{"compound": "the reactant complex of the gas-phase protolysis Cu(hfac)(cod) + HCl → Cu(cod)Cl + Hhfac", "system": "singlet; Hhfac: hexafluoroacetylacetone (enol), cod: 1,5-cyclooctadiene, hfac: hexafluoroacetylacetonate", "method": "ωB97X-D3(BJ)", "length of the Cu–O bond that is cleaved in the reaction [Å]": 2.01, "Cu–O Mayer BO (bond cleaved in the reaction)": 0.72, "length of the H–Cl bond that is cleaved in the reaction [Å]": 1.30, "H–Cl Mayer BO (bond cleaved in the reaction)": 0.93, "Cu–Cl distance (bond formed in the reaction) [Å]": 4.02, "Cu-Cl Mayer bond order (bond formed by the reaction)": 0.03}
{"compound": "Rh", "space_group": "Fm-3m", "system": "Cu-O pair (Cu on Rh's site and interstitial O), 108-site supercell", "method": "r²SCAN", "d(Cu–O) in the lowest-energy structure found [Å]": 1.84}